{"compound": "diffusion of the interstitial F along the Σ5 (310)[001] symmetric tilt grain boundary in CsCl-type IrAl", "method": "DFT (PBEsol)", "remark": "not checked against measurements", "segregation energy from the same defect in bulk IrAl (negative if bound) [eV]": -3.66}